Computed values

When the GaS/Ga₂S₃ heterobilayer with polar α-In₂Se₃-type Ga₂S₃ (1×1 on 1×1, polar layer lattice-matched by strain and polarized toward GaS, contact on its tetrahedral side) is calculated with r²SCAN+rVV10 (remark: not checked against measurements), the conduction band edge of GaS relative to the vacuum below the polar layer is -5.352 eV.